Ni4 Sc3 Ti1 (space group P4/mmm)
functional: r2SCAN, for the best-conducting or the mean polarisation
remark: above a zero of ε1 at 1.99 eV that is too damped to count
lowest plasmon energy for the most conductive or the average polarisation: 14.28 eV

Ge3 O12 Sb4(332) slab (space group I-43d)
functional: r²SCAN
remark: perhaps lowered by a distortion
γ_surf: 0.90 J/m²

lead-tin yellow type I (Pb2SnO4) (space group P4_2/mbc)
functional: r²SCAN
highest principal lattice thermal conductivity (LTC) at 300 K from an r2SCAN phonon BTE calculation: 4.39 W/(m K)

N8 Zr7 (space group P-1)
functional: r2SCAN+rVV10
width of the transparency window above the lowest plasmon: 0.00 eV
spectral width of the hyperbolic region: 0.00 eV
CIELAB chroma C*_ab: 44
lightness index L*: 68
colour coordinate a*: 22
b*: 39

Ba2 O5 Sc2(010) slab (space group Pbam)
functional: r²SCAN
E_vac − E_VBM: 4.56 eV

Ir3 Li1 (space group Imm2)
functional: r²SCAN
B_0: 267 GPa

ordered Sc0.25Al0.75N (space group Amm2)
functional: DD-r2SCANH
bandgap difference (lowest direct − fundamental, DD-r2SCANH): 0.26 eV

tetragonal Fe2B (space group I4/mcm)
functional: r2SCAN+DMFT at 600 K with a fixed double counting
sensitivity of the electrical resistivity to a factor-of-ten decrease in the assumed scattering rate: 18 %
κ_e(600 K) from paramagnetic DMFT: 19.3 W/(m K)

Cl4 Er1 Li1 (space group P2/c)
functional: r2SCAN+rVV10
density: 3.73 g cm⁻³
formation energy ΔE_cp relative to the most competing phases: 8 meV atom⁻¹

Ca3Au (space group Pm-3m)
functional: r²SCAN
formation energy: -0.25 eV/atom

Sc5 Se5 Si1(010) slab (space group C2/m)
functional: r²SCAN
γ_surf: 0.54 J/m²

Al2 Ga3 O14 Sn1 Y3(02-21) slab (space group P321)
functional: r²SCAN
γ_surf: 1.37 J/m²

N4 Ta1 Ti4(310) slab (space group I4/m)
functional: r²SCAN
work function: 3.00 eV

Hg2SnGeAs4 (space group I-4)
functional: r2SCAN+rVV10
volume: 26.5 Å^3/atom

Hf1 W1 (space group Pm-3m)
functional: r²SCAN
root-mean-square Fermi speed ⟨v_F²⟩^(1/2): 5.87 10⁵ m/s
Drude plasma frequency for E ∥ a: 8.62 eV
plasma frequency ω_p along b: 8.62 eV
ħω_p,c: 8.62 eV

Ge1 Hf1 O4 (space group I4_1/amd)
functional: r²SCAN
elastic shear modulus: 96 GPa
Young's modulus of elasticity: 251 GPa

Mg3MnTe4 (space group P-4m2)
functional: PBEsol, on the structure from r2SCAN, of the electrons alone, at long wavelengths
index of refraction (GGA-PBEsol): 2.517
birefringence Δn calculated with PBEsol: 0.066

CaFe4Al8 (space group I4/mmm)
functional: r2SCAN+DMFT at 600 K with a fixed double counting, paramagnetic, with an assumed rate for phonons
ρ(T = 600 K) calculated within DMFT: 87 uOhm cm

Br6 Cu2 Tc1 (space group R-3)
functional: r2SCAN+rVV10
κ-weighted median phonon MFP (r2SCAN, BTE, 300 K): 15.4 nm
fractional four-phonon contribution to the inverse lifetime of heat-carrying phonons at 300 K from Boltzmann transport theory at the r2SCAN level: 19.0 %

Ga3O3(AsO4) (space group R3m)
functional: r²SCAN
density: 5.18 g cm⁻³
formation energy ΔE_cp relative to the most competing phases: 16 meV atom⁻¹
energy of cohesion: 4.68 eV/atom

Be1 Hg2 Te3 (space group Cc), temperature: 300
functional: Boltzmann equation in r2SCAN
average κ_L at 300 K (BTE, r2SCAN): 0.72 W/(m K)
r2SCAN phonon thermal conductivity κ_ph in the direction of poorest heat conduction at 300 K: 0.67 W/(m K)
κ_L,max/κ_L,min (r2SCAN, 300 K): 1.17
mean relative phonon linewidth at 300 K (r2SCAN): 4.9 %
coherence fraction κ_C/(κ_P + κ_C) at 300 K from r2SCAN BTE calculations: 13.02 %

Mn1 Na1 Te4 Ti1 (space group Pm)
functional: r²SCAN
remark: the magnetic order is undecided
magnetic moment: 0.59 Bohr magnetons per atom

CePd2Ga3 (space group P6/mmm)
functional: r²SCAN
formation energy: -0.78 eV/atom

ordered K0.75Li0.25Au2 (space group R3m)
functional: r²SCAN
formation energy: -0.32 eV/atom

Cu1 Mn1 Ni1 O4 (space group P4_122)
functional: Meep, on r2SCAN+U with the gap of HSE06
ER of the wire-grid polarizer (WGP) at 193 nm: 29.7 dB
wire grid polarizer transmission (193 nm): 28 %

Ca4 O20 Si4 Sn3 Ti1 (space group P-1)
functional: PBE0
static relative permittivity: 14.8

S2 Te1 Y2 (space group Immm)
functional: perturbation theory (r2SCAN)
ε_∞ used in AMSET: 6.2

Fe5 Ir1(011) slab (space group Cmmm)
functional: r²SCAN
γ_surf: 2.71 J/m²

Cu2CdSiTeS3 (space group Cm)
functional: HSE06
computed band gap E_g: 1.73 eV

Cs4 O1(312) slab (space group I4_1/amd)
functional: r2SCAN+rVV10
γ_surf: 0.08 J/m²

eta carbide (Fe2C)
functional: r²SCAN
density: 7.24 g cm⁻³
formation energy ΔE_cp relative to the most competing phases: 199 meV atom⁻¹
energy of cohesion: 5.45 eV/atom
electronic density of states at the Fermi level N(E_F): 0.53 per eV per atom
expt.: Fe2C (phase not stated): density = 7.185 g/cm³ (X-ray)

Al1 Pt1 Sc4 (space group F-43m)
functional: G0W0 from r2SCAN
hot-electron lifetime at 2 eV (G0W0): 3.4 fs
G₀W₀ IMFP for 2 eV electrons: 0.3 nm
G₀W₀ IMFP for 5 eV electrons: 0.1 nm
G0W0 hole lifetime at 2 eV: 2.6 fs
hole λ_inel (2 eV, G₀W₀): 0.5 nm